KSrTiRuO6 (F-43m) | r²SCANh | net spin moment 0.00 μ_B/atom
monoclinic CaMgO₂ (P2/m, #10) | r²SCAN | net spin moment 0.00 μ_B/atom